Relaxed structures from a DFT study of the aqueous cleavage of the Si-O bond of Si(OH)3-OB(OH)3⁻ (a cluster model of borosilicate glass) by H2F3⁻; 3 further explicit waters

They can include metastable forms and fragments. Learned potentials proposed many of the starting structures.

The reactants' complex (1 B, 3 F, 14 H, 10 O and 1 Si atoms, charge -2, singlet), relaxed in B3LYP-D4 in a continuum of water:
29
pbc="F F F"
O -0.645 -1.095 -2
B 0.268 -1.154 -0.871
O 0.927 -2.426 -0.776
O 1.419 -0.081 -1.178
O -0.398 -0.766 0.343
Si -0.983 0.35 1.342
O -0.795 -0.147 2.893
O -0.227 1.793 1.156
O -2.607 0.531 1.194
F 0.673 2.291 -1.204
F 2.362 -2.548 1.599
F 1.095 -1.956 3.415
O 3.334 -0.287 0.63
O -3.493 2.009 -0.893
O -1.444 1.478 -2.546
H -0.249 -1.492 -2.789
H 2.161 -0.126 -0.501
H 1.118 0.898 -1.222
H -0.076 -0.794 3.079
H 0.111 2.042 0.249
H -2.951 1.073 0.437
H -1.24 0.52 -2.415
H 1.693 -2.246 2.552
H 3.239 0.399 1.308
H 3.039 -1.126 1.066
H -4.299 1.64 -1.282
H -2.771 1.819 -1.556
H -0.677 1.914 -2.097
H 1.414 -2.514 0.067

The products' complex (1 B, 3 F, 14 H, 10 O and 1 Si atoms, charge -2, singlet), relaxed in B3LYP-D4 in a continuum of water:
29
pbc="F F F"
O 0.855 2.364 1.486
B -0.32 1.617 1.114
O -1.494 2.05 1.855
O -0.061 0.118 1.548
O -0.57 1.68 -0.314
Si 1.987 0.055 -2.152
O 3.093 -0.223 -1.003
O 0.857 -1.117 -2.229
O 1.312 1.529 -2.112
F -1.654 -1.683 0.746
F 2.805 0.041 -3.543
F 2.153 -0.965 1.209
O -1.868 -0.456 -1.595
O -3.515 0.114 1.576
O 0.648 -2.732 -0.142
H 1.608 2.148 0.917
H -1.321 2.06 2.807
H -0.728 -0.577 1.233
H 2.764 -0.507 -0.088
H 0.809 -1.795 -1.486
H 0.603 1.656 -1.405
H -1.181 0.994 -0.66
H -2.942 -0.629 1.284
H -0.247 -2.461 0.18
H -1.864 -0.986 -0.76
H -0.998 -0.657 -1.995
H -2.873 0.851 1.686
H 1.264 -2.225 0.441
H 0.876 -0.267 1.399

An intermediate (1 B, 3 F, 14 H, 10 O and 1 Si atoms, charge -2, singlet), relaxed in B3LYP-D4 in a continuum of water:
29
pbc="F F F"
O 1.331 0.727 -1.441
B 1.942 -0.826 -1.338
O 2.262 -1.169 -2.701
O 3.081 -0.699 -0.472
O 0.865 -1.633 -0.867
Si 0.122 -1.837 0.598
O -0.314 -3.395 1.064
O 1.647 -1.929 1.459
O -0.365 -0.518 1.533
F -1.469 -1.728 -0.265
F -0.763 3.665 0.479
F -2.426 2.426 -0.522
O -1.268 0.446 -1.923
O 1.106 1.73 1.004
O -2.911 0.604 1.374
H 1.327 1.167 -0.536
H 3.074 -0.728 -2.988
H 2.81 -1.049 0.404
H -1.187 -3.649 0.732
H 1.565 -1.805 2.414
H 0.454 2.454 0.889
H -1.288 -0.202 1.405
H -1.539 3.105 0.007
H -1.411 -0.352 -1.366
H -1.722 1.178 -1.442
H 0.36 0.675 -1.701
H 0.575 0.951 1.307
H -3.067 1.085 2.201
H -2.793 1.307 0.691

An intermediate (1 B, 3 F, 14 H, 10 O and 1 Si atoms, charge -2, singlet), relaxed in B3LYP-D4 in a continuum of water:
29
pbc="F F F"
O 0.6 2.637 0.976
B -0.482 1.736 0.621
O -1.759 2.347 0.368
O -0.645 0.739 1.785
O -0.069 0.977 -0.587
Si 1.594 0.645 -1.584
O 1.925 -0.673 -0.634
O 0.538 0.421 -2.862
O 2.138 2.134 -1.122
F -2.44 -0.92 1.487
F 2.949 0.385 -2.577
F 1.309 -0.742 1.897
O -1.913 -0.9 -1.091
O 0.127 -2.849 -0.998
O -0.468 -2.739 1.729
H 0.267 3.5 1.255
H -2.155 2.703 1.176
H -1.438 0.079 1.666
H 1.646 -0.663 0.322
H 0.994 0.159 -3.674
H 1.629 2.527 -0.372
H -0.766 0.304 -0.837
H 0.821 -2.156 -0.998
H -1.271 -2.165 1.676
H -2.214 -0.953 -0.147
H -1.288 -1.653 -1.185
H -0.087 -2.947 -0.039
H 0.258 -2.082 1.863
H 0.2 0.147 1.887
